Simulation summary

1. CoPtNiAl3 [C2/m], Ir substituting for Pt, 1 in 4: DFT (PBE) lattice constant a 8.363 Å, b-axis length 5.907 Å, lattice parameter c 6.619 Å, average distance from the dopant site to its 14 nearest neighbors 2.735 Å, atomic volume change ΔΩ/Ω0 -0.560 %